DFT results

The point defect In_Mg⁰ (site 1 of 4) in Sr2Mg5In3 in P-4m2 (30-atom simulation cell) was studied in DFT (r2SCAN), where its mean outward displacement of first-shell atoms from the defect site equals -0.020 Å and its greatest distance moved by any host atom equals 0.040 Å.

A neutral S-on-Te antisite in Hf3S5Te in P31m (54-atom cell) was studied in r2SCAN+D3(BJ), where its mean outward displacement of first-shell atoms from the defect site equals -0.070 Å and its greatest distance moved by any host atom equals 0.070 Å.